Within DFT (r2SCAN), orthorhombic OsHfSi (Ima2, orthorhombic) is found to have an atomic volume of 15.6 Å3/atom.